Calculations on SSbTi2 (R3m) with r²SCAN yield a reflectance at a wavelength of 450 nm of 51 %, a reflectance at a wavelength of 550 nm of 51 %, a reflectance at a wavelength of 633 nm of 54 % and a reflectance at a wavelength of 650 nm of 55 %. Calculations on HHfSb (P-6m2) with r²SCAN yield a splitting of the top two valence bands of 0.29 eV. Calculations on AgF6Zn (R-3) with r²SCAN yield a main component V_zz of the EFG tensor at F of 25.3 ×10²¹ V/m² and an asymmetry parameter η of the F EFG tensor of 0.17. Calculations on GaInTe (P3m1) with r2SCAN+rVV10 yield a real relative permittivity (n² − k²) at 633 nm of -17 and an ε_2 at 633 nm of 50. Calculations on Na6OPo2 (P-3m1) with r²SCAN yield a volume of 24.7 A^3/atom. With r²SCAN, we obtain for AuRh2Zn3Zr3 (P-62m) a main component V_zz of the EFG tensor at Zn of 2.90 ×10²¹ V/m², an asymmetry parameter η of the Zn EFG tensor of 0.75, a Zn NQCC (absolute value) of 8.54 MHz and a maximum zinc nuclear quadrupole resonance (NQR) frequency of 2.36 MHz. Calculations on Ca2MgNi2 (Immm) with r²SCAN yield a real relative permittivity (n² − k²) at 633 nm of -5.1 and an ε_2 at 633 nm of 18. Calculations on BeCu2Se4Si (I-42m) with r²SCAN yield a stiffness matrix element C11 of 106 GPa, a stiffness matrix element C12 of 60.1 GPa, a stiffness matrix element C13 of 59.7 GPa, a stiffness matrix element C33 of 112 GPa, a stiffness matrix element C44 of 47.8 GPa and a stiffness matrix element C66 of 48.9 GPa.